PBEsol ΔSCF on r2SCAN geometries run on amorphous Al2O3 film with Mo(110) top and bottom electrodes and 6.2 × 10¹⁴ cm⁻² of extra oxygen, Al atom (bonded to 4 O at 1.78 to 1.90 Å and 1 Mo at 3.14 Å; 2.2 Å from the defect's centre; 2.4 Å into the amorphous Al2O3 from the electrode's outer plane) at an O vacancy (1.2 Å outside the electrode's outer plane) in a stack (remark: atoms' shifts narrowly missed their lab check; one small model of the interface; the stack has a lower, rebuilt form; the shift's zero is unsure by a few tenths of an eV; the frozen core made Al's shifts 12% off in test molecules) finished: Al 2p binding energy minus its average over sites 3 to 5.5 Å from the metal in amorphous Al2O3 without the defect = -1.04 eV, initial-state contribution to the Al 2p core-level shift relative to the average line 3 to 5.5 Å from the metal in defect-free amorphous Al2O3 = -0.20 eV, screening part of the Al 2p XPS chemical shift, measured from the mean line position 3–5.5 Å away from the metal in amorphous Al2O3 with the defect absent = -0.84 eV